* TaRhNiCu (space group No. 119): DFT (LDA) DOS near EF (about ±0.2 eV) 0.458 states/eV per atom, mean Fermi velocity ⟨vF⟩ 4.631 10⁵ m/s
* Ta3V3Rh2 (space group R32): r2SCAN+SOC DOS near EF (about ±0.2 eV) 0.658 states/eV per atom
* (110) LaAuCuGa2 surface (space group No. 129), 8.7 Å film: SOGGA (remark: doubtful) DOS near EF (about ±0.2 eV) 0.543 states/eV per atom
* RuH (ruthenium monohydride) (space group No. 225), (110) surface, 7.0 Å film: DFT-r2SCAN DOS near EF (about ±0.2 eV) 0.849 states/eV per atom
* (10-10) NiAs-type aluminium phosphide surface (space group No. 194), 9.3 Å film: MGGAC DOS near EF (about ±0.2 eV) 0.128 states/eV per atom
* Ca3Ag2Zn (space group P4/mmm), (101) surface, 10.3 Å film: DFT (LDA) DOS near EF (about ±0.2 eV) 0.671 states/eV per atom
* (100) VRh2Pt surface (space group No. 40), 8.6 Å film: DFT-PBEsol DOS near EF (about ±0.2 eV) 1.122 states/eV per atom
* (110) V3AsN surface (space group No. 63), 11.7 Å film: DFT-r2SCAN (remark: doubtful: the cells may differ in a second way, such as a distortion that only some of them made, so their differences needn't come from the stated change) DOS near EF (about ±0.2 eV) 0.658 states/eV per atom
* CaMg2Cu2, (010) film, about 9 Å thick (on the ordered crystal's own axes): HLE17 (remark: doubtful) DOS near EF (about ±0.2 eV) 0.547 states/eV per atom
* (101) TaV2W3 surface (space group No. 123), 11.8 Å film: DFT-PBEsol DOS near EF (about ±0.2 eV) 0.865 states/eV per atom
* Ti2SnN (space group P63/mmc): DFT (LDA) DOS near EF (about ±0.2 eV) 0.732 states/eV per atom
* (11-20) BaLaAl2Ge2 surface (space group No. 164), 8.6 Å film: DFT-PBEsol DOS near EF (about ±0.2 eV) 0.528 states/eV per atom
* TaAu5 (space group C2/m), (100) surface, 11.9 Å film: vdW-DF3-opt1 DOS near EF (about ±0.2 eV) 0.432 states/eV per atom
* (11-20) CaY2Te3 surface (space group No. 164), 10.9 Å film: optB88-vdW DOS near EF (about ±0.2 eV) 0.637 states/eV per atom
* (110) MoCoGa surface (space group No. 107), 13.7 Å film: DFT-HSE06 DOS near EF (about ±0.2 eV) 0.362 states/eV per atom, degree of spin polarisation around EF -23.26 %, largest local magnetic moment (spin contribution) 1.892 μ_B
* Sc2Pt4AlGe (space group No. 38): v2-sregTM DOS near EF (about ±0.2 eV) 0.283 states/eV per atom
* Sc5SiTe4 (space group I4/m), (100) surface, 4.5 Å film: DFT-PBEsol DOS near EF (about ±0.2 eV) 0.800 states/eV per atom
* (11-20) BaPd2Ge surface (space group No. 194), 8.8 Å film: vdW-DF3-opt1 (remark: doubtful) DOS near EF (about ±0.2 eV) 0.834 states/eV per atom
* FeIrPt6 (space group No. 139): HISS DOS near EF (about ±0.2 eV) 0.376 states/eV per atom, degree of spin polarisation around EF 7.04 %, largest local magnetic moment (spin contribution) 3.881 μ_B
* AgFeO2 (silver ferrite) (space group No. 15), (001) surface, 9.9 Å film: DFT-PBEsol DOS near EF (about ±0.2 eV) 0.387 states/eV per atom, degree of spin polarisation around EF -73.29 %, largest local magnetic moment (spin contribution) 2.449 μ_B
* (11-20) PdSn surface (space group No. 194), 4.1 Å film: DFT-r2SCAN (remark: doubtful) DOS near EF (about ±0.2 eV) 0.611 states/eV per atom
* (110) LaYAgZn surface (space group No. 216), 7.7 Å film: DFT-HSE06 DOS near EF (about ±0.2 eV) 0.873 states/eV per atom
* (100) ZrNi2Al5 surface (space group No. 139), 8.0 Å film: r2SCAN+SOC DOS near EF (about ±0.2 eV) 0.463 states/eV per atom
* Ba2Pt2Al (space group R-3m), (10-10) surface, 3.8 Å film: DFT-PBEsol (remark: doubtful: the cells may differ in a second way, such as a distortion that only some of them made, so their differences needn't come from the stated change) DOS near EF (about ±0.2 eV) 0.573 states/eV per atom